{"formula": "tin tungsten selenide Sn3WSe5", "sg": "Pc, no. 7", "case": "start: r²SCAN", "xc": "G0W0@r2SCAN", "minimum direct gap from r²SCAN-based G₀W₀ [eV]": 1.32, "direct QP gap minus fundamental QP gap (G_0W_0 from r2SCAN) [eV]": 0.18}
{"formula": "thallium lanthanum telluride TlLaTe2", "sg": "R-3m, no. 166", "case": "start: r²SCAN", "xc": "G0W0@r2SCAN", "minimum direct gap from r²SCAN-based G₀W₀ [eV]": 2.36, "direct QP gap minus fundamental QP gap (G_0W_0 from r2SCAN) [eV]": 0.81}